- YGaN2 (P3m1): SevenNet-l3i5 (machine-learned potential) heat of formation -0.83 eV atom⁻¹
- ZrGeO4 (P4/nbm): TASK calculated E<sub>g</sub> 4.79 eV